Q: What does GGA-PBE give for Al4Sb3As (space group P3m1)?
A: The frequency of the lowest Γ-point optical mode (negative values denote imaginary frequencies) is 41.82 cm^-1.

Task: estimate the PET-OMat-S (machine-learned potential) result for As1 Bi1 Co1 Rh1 (space group P3m1).
Answer: frequency of the lowest Γ-point optical mode (negative values denote imaginary frequencies) 100.9 cm^-1

Task: estimate the PET-OMAD-S (machine-learned potential) result for As5 In6 P1 (space group P3m1).
Answer: frequency of the lowest Γ-point optical mode (negative values denote imaginary frequencies) 27.90 cm^-1

Q: What does PET-OMAD-S (machine-learned potential) give for O5 Ti1 W1 (space group Amm2)?
A: The frequency of the lowest Γ-point optical mode (negative values denote imaginary frequencies) is -357.9 cm^-1.

Q: What does PET-OMat-S (machine-learned potential) give for Pb2Hg3S4Se (space group Imm2)?
A: The frequency of the lowest Γ-point optical mode (negative values denote imaginary frequencies) is -30.13 cm^-1.

Task: estimate the GGA-PBEsol result for zinc-blende HgSe (space group F-43m) (+2.4% biaxial strain in the (111) plane, other dimensions held).
Answer: frequency of the lowest Γ-point optical mode (negative values denote imaginary frequencies) 112.0 cm^-1

Task: estimate the GGA-PBE result for ordered GeS0.5Se0.5 (space group P4/mmm).
Answer: frequency of the lowest Γ-point optical mode (negative values denote imaginary frequencies) -133.8 cm^-1

Task: estimate the PET-MAD-S 1.6 (machine-learned potential) result for ordered W0.5Mo0.5Se3 (space group P4/mmm).
Answer: frequency of the lowest Γ-point optical mode (negative values denote imaginary frequencies) -61.71 cm^-1

Q: What does PET-OMAD-S (machine-learned potential) give for ScInN2 (space group Pna21)?
A: The frequency of the lowest Γ-point optical mode (negative values denote imaginary frequencies) is 91.10 cm^-1.

Task: estimate the PET-OMat-S (machine-learned potential) result for Ga1 Li5 N2 Te1 (space group P4/mmm).
Answer: frequency of the lowest Γ-point optical mode (negative values denote imaginary frequencies) 62.36 cm^-1

Q: What does GGA-PBE give for Ca3 F8 Pb1 (space group Pm-3m)?
A: The frequency of the lowest Γ-point optical mode (negative values denote imaginary frequencies) is 85.76 cm^-1, the direction-averaged optical dielectric constant is 2.527, the orientationally averaged refractive index in the long-wavelength limit is 1.590 and the linear birefringence (e-ray index minus o-ray index) is 0.000.

Q: What does PET-OMat-S (machine-learned potential) give for Co1 Ni2 Ru1 Si8 (space group P2/m)?
A: The frequency of the lowest Γ-point optical mode (negative values denote imaginary frequencies) is 82.49 cm^-1.